DFT results

Rb₂PbSe₂ in P2₁/c
functional: HSE06 hybrid DFT
calculated lowest direct bandgap: 2.05 eV

Al₅As₃S₃ in Pmm2
functional: r2SCAN meta-GGA
K_0: 52 GPa

Ti₂NiSi₂ in C2/m
functional: r2SCAN meta-GGA
magnetization M: 0.00 μB per atom

Al₃CrO₆ in R3, start: HSE06
functional: G₀W₀@HSE06
bandgap from single-shot GW on top of HSE06: 6.77 eV
minimum direct quasiparticle gap within a single spin channel (G_0W_0, HSE06 starting point): 6.81 eV
energy separation between spin-up and spin-down conduction band minima from one-shot GW on HSE06: 0.07 eV
VBM spin splitting (G0W0, HSE06 starting point): 1.46 eV